DFT (PBEsol) run on zirconium silicon sulfide (P4/nmm), (100) surface, 5.3 Å film finished: specific surface energy = 2.0 J m-2
DFT (r2SCAN) run on ordered Cd0.5Zn0.5O (P3m1), (11-20) surface, 5.1 Å film finished: specific surface energy = 0.9 J m-2
DFT (PBE) run on Ti2CSn MAX phase (P6_3/mmc), (11-20) surface, 4.8 Å film finished: specific surface energy = 2.0 J m-2
MACE-MPA-0 (machine-learned potential) run on MnP-type PdGe (Pnma), (100) surface, 5.9 Å film finished: specific surface energy = 1.2 J m-2
DFT (PBEsol) run on Cu3Au-type PtCu3, (111) surface, 10.6 Å film finished: specific surface energy = 1.7 J m-2
DFT (PBE) run on Zr2CN (R-3m), (11-20) surface, 4.9 Å film (remark: doubtful: it includes the strain energy of another functional's geometry) finished: specific surface energy = 3.1 J m-2
SevenNet-l3i5 (machine-learned potential) run on zinc-blende indium antimonide (F-43m), (110) surface, 6.8 Å film finished: specific surface energy = 0.3 J m-2
PET-OMat-S+D3(BJ) (machine-learned potential) run on AlGa2In2P5 (R3m), (11-20) surface, 8.0 Å film finished: specific surface energy = 0.9 J m-2
DFT (PBEsol) run on half-Heusler BiCoZr, (110) surface, 4.3 Å film finished: specific surface energy = 1.5 J m-2
DFT (PBE) run on hcp iron, (10-11) surface, 5.6 Å film (remark: doubtful) finished: specific surface energy = 3.3 J m-2; vs measured: Fe (Im-3m): mean surface energy 2.1 J/m² (generally measured just below the melting point)
PET-OMAD-S (machine-learned potential) run on Ti2ZrN3 (Immm), (010) surface, 6.6 Å film finished: specific surface energy = 1.3 J m-2
DFT (PBE) run on In5AlAs6 (Cm), (010) surface, 12.7 Å film (remark: doubtful: it includes the strain energy of another functional's geometry) finished: specific surface energy = 0.5 J m-2